Simulation summary

PBEsol gives wurtzite AlN with Zr on 6.25% of the cation sites and compensating vacancies on 2.08% of the cation sites ((0001) film at -3% biaxial strain, one quasi-random Al44Zr3N48 cell, single domain) (remark: the same calculation in r2SCAN+rVV10 missed its lab check) a d33,eff of a clamped film along the film normal of 6.08 pm/V. r²SCAN+rVV10 gives polar orthorhombic HfO2 with Ti substituting for 6.25% of the cations ((111)-oriented film, ε = +3% (biaxial), one Hf30Ti2O64 special quasirandom structure, monodomain, x1 along the long cell axis, x3 along P referenced to fluorite) (remark: not checked against measurements; linear only in small strains) a d33,eff of a clamped film along the film normal of 0.45 pm/V.